## CaCuGa$_2$Ge (calcium copper gallium germanide) (space group I4mm)
AM05 results
remark: doubtful: it includes the strain energy of another functional's geometry
heat of formation: -0.41 eV atom⁻¹

## NaGaIn$_2$Cl$_6$ (sodium gallium indium chloride) (space group R-3)
r2SCAN+SOC results
heat of formation: -1.32 eV atom⁻¹

## intermetallic ScInSnAl (space group Pmmm)
WC results
remark: doubtful: it includes the strain energy of another functional's geometry
heat of formation: -0.36 eV atom⁻¹

## ordered ScSb$_{0.5}$As$_{0.5}$ (space group R-3m)
r2SCAN-L results
heat of formation: -1.27 eV atom⁻¹

## Nb8Cu3Ag (space group I4mm)
r2SCAN meta-GGA results
heat of formation: 0.08 eV atom⁻¹

## MgS (magnesium sulfide) (space group P4$_2$/mnm)
r2SCAN meta-GGA results
heat of formation: -1.64 eV atom⁻¹
measured: MgS (Fm-3m): formation enthalpy -84.39 kcal/mol, or -1.83 eV/atom (298 K)

## Cs$_2$PbMnBr$_6$ (cesium lead manganese bromide) (space group P-3m1)
DFT (PBEsol) results
heat of formation: -1.36 eV atom⁻¹

## Zr$_5$Te (zirconium telluride) (space group C2/m)
BLYP results
remark: doubtful: it includes the strain energy of another functional's geometry
heat of formation: -0.15 eV atom⁻¹

## intermetallic Be$_4$IrGa (space group F-43m)
RPA@r2SCAN results
heat of formation: -0.44 eV atom⁻¹

## LaInAl$_2$N$_4$ (lanthanum indium aluminum nitride) (space group I-4)
DFT (PBEsol) results
heat of formation: -0.98 eV atom⁻¹

## Ba3La (space group P-6m2)
HSE06 hybrid DFT results
heat of formation: 0.13 eV atom⁻¹

## AuSCl (space group P-1)
PET-OMat-S+D3(BJ) (machine-learned potential) results
heat of formation: -0.31 eV atom⁻¹

## Cd$_2$RbBO$_3$Cl$_2$ (space group R32)
HSE06 hybrid DFT results
heat of formation: -1.79 eV atom⁻¹

## LaAgSb (lanthanum silver antimonide) (space group P-6m2)
PET-MAD-S 1.6 (machine-learned potential) results
heat of formation: -0.83 eV atom⁻¹

## ordered Cd$_{0.75}$Mg$_{0.25}$S$_{0.75}$Se$_{0.25}$ (space group P3m1)
r2SCAN meta-GGA results
heat of formation: -1.01 eV atom⁻¹

## In$_4$NP$_2$As (space group P3m1)
r2SCAN meta-GGA results
heat of formation: -0.15 eV atom⁻¹

## intermetallic MgYZnGa (space group F-43m)
r2SCAN meta-GGA results
heat of formation: -0.42 eV atom⁻¹

## intermetallic MgHfAu$_4$Zn$_2$ (space group P4/mmm)
r2SCAN+SOC results
heat of formation: -0.44 eV atom⁻¹

## K$_3$Ag$_3$Sb$_2$ (potassium silver antimonide) (space group R-3m)
PBEsol+D3 results
remark: doubtful: it includes the strain energy of another functional's geometry
heat of formation: -0.23 eV atom⁻¹

## MgZrNi2 (space group P4/mmm)
DFT (PBEsol) results
heat of formation: -0.29 eV atom⁻¹

## K$_2$NaLuF$_6$ (potassium sodium lutetium fluoride) (space group I4/m)
DFT-LDA results
remark: doubtful: it includes the strain energy of another functional's geometry
heat of formation: -3.47 eV atom⁻¹

## Al$_2$NiIr$_2$Zr$_3$Mg (space group Amm2)
r2SCAN meta-GGA results
heat of formation: -0.77 eV atom⁻¹

## WCrB$_2$ (tungsten chromium boride) (space group Amm2)
PET-OMat-S (machine-learned potential) results
heat of formation: -0.43 eV atom⁻¹

## ZrV$_3$C$_4$ (zirconium vanadium carbide) (space group Pmmm)
optB88-vdW results
remark: doubtful: it includes the strain energy of another functional's geometry
heat of formation: -0.58 eV atom⁻¹

## HfSn$_3$Zr$_4$P$_2$ (hafnium tin zirconium phosphide) (space group Fmmm)
mBEEF results
heat of formation: 0.15 eV atom⁻¹

## Al$_2$HgSe$_2$Te$_2$ (space group C2)
DFT (PBEsol) results
heat of formation: -0.50 eV atom⁻¹

## La$_2$ZnAgGe$_2$ (lanthanum zinc silver germanide) (space group P-6m2)
MS-B86bl results
remark: doubtful: it includes the strain energy of another functional's geometry
heat of formation: -0.68 eV atom⁻¹

## Cr$_2$YSiP (space group I4mm)
TM results
remark: not the ground state
heat of formation: -0.70 eV atom⁻¹

## MnSi$_2$ (manganese disilicide) (space group Fm-3m)
DFT (PBEsol) results
heat of formation: -0.15 eV atom⁻¹

## intermetallic ZrIrBi (space group F-43m)
DFT (PBEsol) results
heat of formation: -0.67 eV atom⁻¹

## intermetallic BaAuZnIn (space group R3m)
TM results
remark: doubtful: it includes the strain energy of another functional's geometry
heat of formation: -0.35 eV atom⁻¹

## Ag2ZnCl4 (space group I-4)
PBEsol+D3(BJ) results
heat of formation: -0.73 eV atom⁻¹